DFT results

Sc2O3, Ni migration by the interstitial mechanism, bixbyite, charge 0 by RPA+ on HSE06's orbitals (remark: this method missed its lab check) -> activation energy for 3D migration 0.78 eV
4H-SiC, V_Si-mediated Sn_Si diffusion, charge state -2, unpaired electrons: 2 by RPA+ on r2SCAN's orbitals (remark: r2SCAN's gap at that k-point is only 0.49 eV in one structure, and the RPA is unsure at small gaps; The program warned of lost_moment; this method missed its lab check) -> ΔEm for migration in the (0 0 1) plane 2.93 eV